r2SCAN+rVV10 predicts that a FeRh (100) (Pm-3m)/CaO2 (001) (I4/mmm) stack (remark: this method failed a lab check: work of separation) has a work of separation of 5.55 J/m². r2SCAN+rVV10 gives a SrNb4O6 (001) (P4/mmm)/CdTe (100) (F-43m) stack (remark: this method failed a lab check: work of separation) a work of separation of 0.86 J/m².